formula  symmetry  case  method  remark  result
FeCoAgPb  F$\bar{4}$3m, no. 216  at 3 GPa  PBEsol  doubtful  density of states within about 0.2 eV of the Fermi level 0.597 states/eV per atom; spin polarisation near the Fermi level -35.45 %
Ni2AlAs  Pmc21  +3% biaxial strain in the (100) plane, other dimensions held  r²SCAN+rVV10  -  density of states within about 0.2 eV of the Fermi level 0.365 states/eV per atom